Calculated properties

r2SCAN+rVV10 predicts that Ba1 Se3 Ti1 (C222_1) has a worst-axis resistivity scaling figure of merit ρ_0 × λ of 420 ×10⁻¹⁶ Ω m².

DFT-r2SCAN gives Cu2 Zn1 Zr2 (P4/mbm) a volume-normalised absorption cross-section of a small spherical particle in water over 400–700 nm of 15 μm²/μm³ and a volume-normalised absorption cross-section of a small spherical particle in water over 700–1350 nm of 5.0 μm²/μm³.